First-principles data

DFT (r2SCAN) run on V2Mn3Si [Cmmm] finished: number of electrons in occupied 3d states per V atom = 3.9, occupied V 3d band centre relative to EF = -2.22 eV, number of electrons in occupied 3d states per Mn atom = 5.8, occupied Mn 3d band centre relative to EF = -2.90 eV, number of electrons in occupied 3p states per Si atom = 3.3, occupied Si 3p band centre relative to EF = -4.25 eV